DFT results

With ωB97M-V/C-PCM//B3LYP-D4, we obtain for the aqueous cleavage of the Si-Si bond of SiF-Si under the dimer of a nine-atom cage cut from Si(100) and capped with H (a cluster model of silicon) by water (3 further explicit waters, in pure water, direct path with no adduct) (remark: this method missed its lab check) a free energy of the pre-reaction complex with respect to the isolated reactants at 25 °C of 31.4 kJ mol⁻¹, an intermediate free energy referenced to the free reactants (bond broken, entering group bonded to the centre, 25 °C) of 87.3 kJ mol⁻¹, a ΔG(TS2, 2 H transfers) vs. separated reactants at 25 °C of 87.1 kJ mol⁻¹ and a ΔG(separated reactants → product complex) at 25 °C of -70.6 kJ mol⁻¹.
With PBE0-D3(BJ)/SMD//B3LYP-D4, we obtain for the aqueous cleavage of the Si-Ge bond of Si(OSiH3)2(GeH3)-GeH3 (a cluster model of SiGe under its native oxide) by water (3 further explicit waters, in pure water, direct path with no adduct) (remark: this method missed its lab check) a free energy of the pre-reaction complex with respect to the isolated reactants at 25 °C of 24.2 kJ mol⁻¹, a TS1 Gibbs energy at 25 °C referenced to the separated reactants (silicon–oxygen bond formation, silicon–germanium bond cleavage and hydrogen transfer) of 76.8 kJ mol⁻¹, an intermediate free energy referenced to the free reactants (bond broken, entering group bonded to the centre, 25 °C) of 45.7 kJ mol⁻¹ and a ΔG(separated reactants → product complex) at 25 °C of -70.2 kJ mol⁻¹.
Calculations on Si nitride Si-N scission by H3PO4 (Si(OH)F2-NHSiH3 cluster, aqueous phase) (3 additional explicit water molecules, 1 M etchant, associative mechanism) with LC-ωPBE-D3(BJ)/SMD//B3LYP-D4 (remark: this method missed its lab check) yield a free energy of the pre-reaction complex with respect to the isolated reactants at 25 °C of 20.6 kJ mol⁻¹, a Gibbs free energy of the first transition state (Si-O bond formation) relative to the separated reactants at 25 °C of 25.9 kJ mol⁻¹, a Gibbs free energy of the first intermediate (adduct) relative to the separated reactants at 25 °C of 15.6 kJ mol⁻¹, a relative Gibbs energy of TS2 (hydrogen transfer, 25 °C, separated reactants as zero) of 27.2 kJ mol⁻¹, a Gibbs energy ΔG of the 2nd intermediate (addition complex) relative to the infinitely separated reactants at 25 °C of -1.2 kJ mol⁻¹ and a ΔG(separated reactants → product complex) at 25 °C of -27.8 kJ mol⁻¹.
With r2SCAN-D4/SMD//B3LYP-D4, we obtain for the Si–Cl bond-breaking reaction in water between NH3 and the Si(SiH3)3–Cl cluster model of halogen-etched Si (3 additional explicit water molecules, 1 M etchant, associative mechanism) (remark: this method missed its lab check) a free energy of the pre-reaction complex with respect to the isolated reactants at 25 °C of 27.0 kJ mol⁻¹, a Gibbs free energy of the first transition state (Si-N bond formation) relative to the separated reactants at 25 °C of 45.1 kJ mol⁻¹ and a ΔG(INT) vs. separated reactants (adduct, 25 °C) of 10.1 kJ mol⁻¹.